Within HSE06, a germanium-for-gallium substitution in α-gallium(III) nitride (remark: shallow levels aren't counted) is found to have a charge state with the lowest formation energy at every E_F in the gap of 1 e.
In on Zn's site next to Li on Zn's site in wurtzite ZnO (P63mc) was studied in HSE06 (remark: shallow levels aren't counted), where its charge state with the lowest formation energy at every E_F in the gap equals 0 e.
Hf on In's site next to Sn on In's site in bixbyite In2O3 (Ia-3) was studied in HSE06 (remark: shallow levels aren't counted), where its charge state with the lowest formation energy at every E_F in the gap equals 2 e.
Within HSE06, a carbon–boron defect pair (C_Ge–B_Ge) in germanium-I (remark: shallow levels aren't counted) is found to have a charge state with the lowest formation energy at every E_F in the gap of -1 e.